Calculated properties

1. Rh3Ni2(100) (C2/m, no. 12), 11.3 Å thick film: MACE-MPA-0 (machine-learned potential) surface energy 2.13 J/m2
2. zinc-blende FeN (F-43m), (110) surface, 10.5 Å film: revPBE (remark: doubtful) surface energy 1.38 J/m2
3. Cd4HgS5 (I-4m2), (100) surface, 8.4 Å film: DFT (PBE) surface energy 0.30 J/m2
4. GaAl2PAs2(11-20) (P3m1, no. 156), 7.9 Å thick film: DFT (PBEsol) surface energy 0.81 J/m2